According to MACE-MPA-0+D3(BJ) (machine-learned potential), ScAl₂Ga₂N₅ (No. 119) has an energy of formation of -1.16 eV/atom.

According to DFT-PBEsol, Sc₂Ge₂Te₇ (No. 12) has an energy of formation of -0.34 eV/atom.

At the MACE-MPA-0 (machine-learned potential) level, Cr₃FeCo₄ (No. 139) shows an energy of formation of 0.05 eV/atom.

According to DFT-PBEsol, RuCo₃NiAg₃ (No. 1) (P1 atomic arrangement with 40% mixed pairs) has an energy of formation of 0.33 eV/atom.

According to DFT-r2SCAN, Zr₄S₂Se₅Te (No. 156) (remark: doubtful: it includes the strain energy of another functional's geometry) has an energy of formation of -1.56 eV/atom.

According to DFT-PBEsol, RhSi (No. 12) has an energy of formation of -0.82 eV/atom. As measured, RhSi (P213) has a formation enthalpy of -122.17 kJ/mol.

According to OFR2, Rh₂Al₃ (No. 139) (remark: doubtful: it includes the strain energy of another functional's geometry) has an energy of formation of -0.86 eV/atom.

At the DFT-PBEsol level, VCo₇ (No. 187) (remark: doubtful) shows an energy of formation of -0.07 eV/atom.